First-principles data

r²SCAN + SOC predicts that conduction electrons in SrCaAgBi [No. 216] (remark: The undoped crystal's own electrons and holes change the coefficient by 10 μV/K or more up to 10¹⁹ per cm³ at 300 K, up to 10²⁰ at 600 K and up to 10²⁰ at 900 K, and the second set's often at heavier doping and lower temperature too. Those values hang on the gap, and on giving electrons and holes the same relaxation time. r2SCAN usually makes a gap too narrow. HSE06 gives these bands a gap of 0.05 eV) has a thermopower at 300 K for a doping level of 1e+18 cm⁻³ of -74 μV K⁻¹, a thermopower at 300 K for a doping level of 1e+19 cm⁻³ of -160 μV K⁻¹, a thermopower at 300 K for a doping level of 1e+20 cm⁻³ of -166 μV K⁻¹ and a thermopower at 300 K for a doping level of 1e+21 cm⁻³ of -59 μV K⁻¹.
r2SCAN meta-GGA gives rhombohedral tricalcium silicate (remark: signs depend on the cell's orientation) a Pockels coefficient r33 of 1.86 pm/V, a Pockels coefficient r13 of -1.16 pm/V, a Pockels coefficient r51 of -0.82 pm/V and a Pockels coefficient r22 of -0.52 pm/V.
r²SCAN + SOC predicts that conduction electrons in SrZrSi2O7 [No. 14] (remark: The electrons are so heavy that they may hop rather than move in bands, which the calculation assumes) has a thermopower at 600 K for a doping level of 1e+18 cm⁻³ of -764 μV K⁻¹, a thermopower at 600 K for a doping level of 1e+19 cm⁻³ of -566 μV K⁻¹, a thermopower at 600 K for a doping level of 1e+20 cm⁻³ of -368 μV K⁻¹ and a thermopower at 600 K for a doping level of 1e+21 cm⁻³ of -169 μV K⁻¹.
r2SCAN meta-GGA predicts that PrBS3 [No. 33] (T/K = 300) has a wavenumber below which modes carry 50% of the heat in a polycrystal with 100 nm grains of 47 1/cm and a wavenumber below which modes carry 90% of the heat in a polycrystal with 100 nm grains of 122 1/cm.
r2SCAN meta-GGA gives Na6MnS4 [No. 186] a maximum phonon frequency of 334 1/cm, a highest long-wavelength LO phonon frequency ω_LO of 334 1/cm, an average phonon wavenumber of 172 1/cm, a Θ_D from the first moment of the phonon DOS of 330 K, a largest phonon DOS gap of 30 1/cm and a ZPE of 32.0 meV atom⁻¹.
r²SCAN + SOC gives holes in barium zinc fluoride [No. 36] a thermopower at 600 K for a doping level of 1e+18 cm⁻³ of 858 μV K⁻¹, a thermopower at 600 K for a doping level of 1e+19 cm⁻³ of 659 μV K⁻¹, a thermopower at 600 K for a doping level of 1e+20 cm⁻³ of 460 μV K⁻¹ and a thermopower at 600 K for a doping level of 1e+21 cm⁻³ of 260 μV K⁻¹.
r²SCAN+U predicts that YMn7O12 [No. 204] (remark: has imaginary modes; may be too low, without LO-TO splitting) has a maximum phonon frequency of 587 1/cm.
r²SCAN and PBEsol+U predicts that CoInTiS3 [No. 11] has a static dielectric constant κ of 31.8.
r2SCAN meta-GGA predicts that Sr2SmNbO6 [P21/c] (at 300 K) has a wavenumber below which modes carry 50% of the heat in a polycrystal with 100 nm grains of 69 1/cm and a wavenumber below which modes carry 90% of the heat in a polycrystal with 100 nm grains of 239 1/cm.
r²SCAN+U predicts that monoclinic perovskite bismuth manganite [No. 15] (T/K = 300) has a lattice thermal conductivity κ_L of an individual 100 nm crystallite along the a axis of 2.0 W/(m K), a lattice thermal conductivity κ_L of an individual 100 nm crystallite along the b axis of 1.8 W/(m K) and an intragrain lattice thermal conductivity along c for a grain size of 100 nm of 1.9 W/(m K).
r2SCAN meta-GGA predicts that CdGa4P4S [No. 160] (T/K = 600) has a median v_g (heat carriers, lowest-κ direction) of 2.6 km s⁻¹ and a median relaxation time of heat-carrying phonons along the lowest-κ direction of 39 ps.
r²SCAN + SOC predicts that Ca3C3Se [No. 187] has an intrinsic electrical conductivity divided by the relaxation time at 900 K of 0.0018 ×10¹⁸ per Ω m s.